r2SCAN+rVV10 gives Sr-doped rock-salt CaO (1 Sr replacing Ca in 16 formula units) (stress-free, space group Im-3m) (remark: not checked against measurements) a CN_eff(Sr) of 6, a maximum Sr displacement from the ideal position of 0.00 Å and a maximum O displacement from the ideal position of 0.07 Å.

r2SCAN+rVV10 gives Sr-doped tetragonal (P42/nmc) Hf$_{0.5}$Zr$_{0.5}$O$_{2}$ with Sr on 6.25% of cation sites and compensating vacancies on 3.12% of O sites (on a (001) polar-phase template at +2% epitaxial strain, in its own energetically favored orientation, one Hf$_{15}$Zr$_{15}$Sr$_{2}$O$_{62}$ quasirandom configuration) (remark: the tetragonal cell is distorted, and is tetragonal only on average) a CN_eff(Sr) of 6.6, a mean Sr bond length of 2.500 Å, a CN_eff(Hf) of 6.2, a mean Hf bond length of 2.126 Å, a CN_eff(Zr) of 6.4 and a mean Zr bond length of 2.153 Å.